| crystal | space group | case | functional | remark | result |
|---|---|---|---|---|---|
| Au5Cu4 | I4/mmm | (001) surface, 5.5 Å film | HSE06 | doubtful | DOS near EF (about ±0.2 eV) 0.239 states/eV per atom |
| Bi4Ca4RbKCs2 | No. 107 | - | HSE06 | - | mean atomic volume 44.2 Å3/atom |
| Zn3SrBa2O6 | No. 5 | - | PBEsol | - | E_form -2.11 eV atom⁻¹ |
| TiIrAl2 | I-4m2 | (100) surface, 11.7 Å film | PET-OMAD-S (machine-learned potential) | - | surface energy σ 1.80 J/m^2 |
| TiSr4Ba2O8 | No. 139 | - | SevenNet-l3i5+D3(BJ) (machine-learned potential) | - | VRH shear modulus G 48.14 GPa; aggregate Young's modulus Y (VRH) 121.6 GPa; maximum zone-centre vibrational frequency of the computational cell 539.2 1/cm; Hill-averaged Poisson ratio 0.263; longitudinal wave velocity of the polycrystalline aggregate 5.546 km s⁻¹; aggregate shear-wave velocity VS 3.144 km s⁻¹ |
| Ag3PS4 | Pmn21 | Zr substituting for Ag (site 1 of 2), 1 in 12 | r²SCAN+rVV10 | - | total spin magnetic moment of the cell 1 μ_B; maximum spin magnetic moment on a single atom 0.270 μ_B |
| Ce2N2Se | P-3m1 | - | HSE06 | - | calculated Eg 1.96 eV |
| Sn3IrLa | - | film with its surfaces parallel to the (100) planes, thickness ≈ 10 Å, indices referred to the ordered cell, Cd substituted for the outermost Sn | BLYP | - | DOS near EF (about ±0.2 eV) 0.498 states/eV per atom |
| NaPbIrH6 | F-43m | (110) surface, 5.2 Å film | HSE06 | - | EA 2.35 eV |
| GaNa5Ge2 | No. 11 | - | r2SCAN | - | E_form -0.20 eV atom⁻¹ |
| Hf3Si | Pm-3n | - | rev-vdW-DF2 | - | DOS near EF (about ±0.4 eV) 1.081 states/eV per atom |
| β-PbO2 | No. 136 | Lu_Pb, doped with 25% lutetium | r²SCAN+rVV10 | - | total spin magnetic moment of the cell 0.998 μ_B; maximum spin magnetic moment on a single atom 0.200 μ_B |
| AlGaSeS | No. 164 | free-standing 2D crystal, 4L | LDA | - | calculated Eg 1.45 eV |
| Cu3Ag | No. 123 | - | optPBE-vdW | doubtful: it includes the strain energy of another functional's geometry | E_form 0.08 eV atom⁻¹ |
| K2SbBr5 | No. 5 | - | r2SCAN | without LO-TO splitting | maximum zone-center phonon frequency (no LO-TO splitting) 190 1/cm |
| FeHgC4N4S4 | No. 82 | B_C, doped with 25% boron | BLYP+U | - | total spin magnetic moment of the cell 5 μ_B; maximum spin magnetic moment on a single atom 4.064 μ_B |
| Ca5SrS6 | No. 12 | (010) slab, 6.0 Å thick film | PBEsol | - | surface energy σ 1.10 J/m^2 |
| Au4Pt | No. 87 | (101) slab, 10.3 Å thick film | BEEF-vdW | - | workfunction 5.38 eV |
| In2AuNi2 | No. 156 | Cd_Au (6-fold site), site fraction 1/6 | HSE06 | - | DOS near EF (about ±0.4 eV) 0.386 states/eV per atom |
| VNbNa2S4 | No. 187 | neutral v_S (3-fold site), vs. pure elements, 32 atoms/cell | optB86b-vdW | doubtful: it includes the strain energy of another functional's geometry | defect formation enthalpy ΔHf 3.99 eV |
| Ga2In3N5 | No. 44 | Sb_N (site 3 of 3), site fraction 1/15 | r2SCAN | - | substitutional energy 3.66 eV |
| Zn2YbAs2 | No. 164 | (11-20) slab, 4.1 Å thick film | HSE06 | doubtful: it includes the strain energy of another functional's geometry | surface energy σ 0.67 J/m^2 |
| CoPt2 | I41/amd | (001) surface, 22.9 Å film | PBEsol+DMFT | - | largest long-lived d-shell local moment in the paramagnetic state 1.907 μ_B; largest instantaneous d-shell moment m_inst 2.034 μ_B |
| La4GeP2Se | No. 10 | - | r²SCAN+SOC | - | DOS near EF (about ±0.4 eV) 0.272 states/eV per atom |
| Ti6Pb2O | P-3m1 | (10-10) surface, 15.4 Å film | PBEsol | - | workfunction 4.07 eV |
| ZrLa2CaO6 | No. 148 | - | HSE06 | - | calculated Eg 5.93 eV |
| Pd2LaSbP | No. 67 | Cu_Pd (5-fold site), site fraction 1/12 | HSE06 | - | DOS near EF (about ±0.4 eV) 0.296 states/eV per atom |
| IrLa2 | - | film with its surfaces parallel to the (10-10) planes, thickness ~11 Å, Lu replacing the outermost La atoms | LDA | - | DOS near EF (about ±0.2 eV) 0.728 states/eV per atom |
| ZnRh3La2Ge4 | No. 115 | neutral V_Ge (site 3 of 3), vs. pure elements, 30 atoms/cell | r2SCAN | - | defect formation enthalpy ΔHf 1.74 eV |
| Ga2PSb | - | (010) film, about 7 Å thick ({11-20} on the underlying hexagonal axes), with B for the outermost Ga | PBEsol | - | workfunction 5.14 eV |
| Al4AgCo2 | No. 166 | - | MS0 | - | DOS near EF (about ±0.4 eV) 0.428 states/eV per atom; spin polarisation in the vicinity of the Fermi level -26.70 %; maximum spin magnetic moment on a single atom 1.028 μ_B |
| Ba8IrO2 | P-1 | neutral Ba vacancy (4-fold site), 33-atom cell, from the pure elements | PBEsol | - | defect formation enthalpy ΔHf 1.13 eV |